Calculated properties

| crystal | system | theory | remark | result |
|---|---|---|---|---|
| α-cristobalite SiO2(101) with a single-silanol density of 4.9 nm⁻² | band of the rock of CH3 bonded to Si (the highest in wavenumber of 3 such; 2 modes per cell) at the reacting site after the step O-H* + SiMe3(OMe) → O-SiMe2(OMe)* + CH4, 1.6 nm² cell | PBEsol | such values missed their lab check in r2SCAN+rVV10; the product may have lower forms | intensity-weighted harmonic frequency ΣI_iω_i/ΣI_i 811 cm⁻¹ |
| bare m-HfO2(-111) | band of the antisymmetric deformation of CH3 bonded to Si (6 modes per cell) at the reacting site after the step SiMe3Cl → SiMe3* + Cl*, 1.3 nm² cell | rev-vdW-DF2 | not checked against measurements; the product may have lower forms | infrared intensity per cell for polarization perpendicular to the surface 4.4 km/mol |